| compound | system | functional | remark | shortest bond length O-Ga [Å] | longest bond length O-Ga [Å] | bond length O-Si (to the adsorbate) [Å] |
|---|---|---|---|---|---|---|
| InGaZnO4 (amorphous, bare surface) | surface O atom (bonded to 2 Ga, and to Si of the adsorbate; 0.2 Å below the adsorbate-free surface's top heavy atom) beside intact adsorbed Si(OEt)4, coverage 0.86 per nm² | r²SCAN+rVV10 | one small patch, and a learned potential made the glass; at best metastable, as a reacted form is lower | 1.83 | 2.17 | 1.68 |